First-principles data

r2SCAN predicts that Ga3AgLa (space group I-4m2) has a L* of 80, a CIELAB a* (+ red, − green) of -1, a b* (CIELAB color) of -1 and a CIE 1976 a,b chroma of 2.
r2SCAN predicts that MgRh4ZnAl2 (space group P4/mmm) has a L* of 77, a CIELAB a* (+ red, − green) of 1, a b* (CIELAB color) of 0.00 and a CIE 1976 a,b chroma of 1.